r2SCAN+rVV10 predicts that CuAc2O4 [No. 139] has a theoretical E_g^dir of 0.96 eV.

r²SCAN predicts that SrHfSiO5 [No. 15] has a high-frequency dielectric constant ε_∞ (r2SCAN) of 3.33.

r2SCAN+U predicts that LiBeCr4O8 [No. 216] has a ρ_calc of 4.48 g/cm3, a decomposition energy ΔE_d (compound minus competing phases) of 64 meV per atom and an electronic density of states at the Fermi level N(E_F) of 0.14 per eV per atom.

r2SCAN+rVV10 gives GeSe [No. 63] a ρ_calc of 5.54 g/cm3, a decomposition energy ΔE_d (compound minus competing phases) of 79 meV per atom and an E_coh per atom of 3.54 eV per atom. Measurements on GeSe (Pnma) find a cohesive energy of 642 kJ/mol, or 3.33 eV per atom (heats of formation). Measurements on GeSe (orthorhombic, Pnma) find a density of 5.6 g/cm³ (298 K).